r2SCAN on r2SCAN+rVV10 geometries run on isolated slab with 6 metal-atom layers built from bulk ferroelectric Pca21 Hf₀.₅Zr₀.₅O₂ in the (001) orientation, polar axis ∥ c, Hf–Zr alternating planes, 1×2 cell, 2(OH⁻ on +P face + H⁺ on −P face), 2 Dy on Hf and 1 V_O per 53 Å² cell, dopants at the +P surface, in its outermost cation layer (remark: the same calculation in r2SCAN+rVV10 missed its lab check; includes a lasting rearrangement of the host; includes the doped film's leaving its phase with the dopants in the middle; includes a move of the O vacancy to the surface with the dopants in the middle) finished: Dy segregation energy relative to the film center, negative when favorable = 0.105 eV per Dy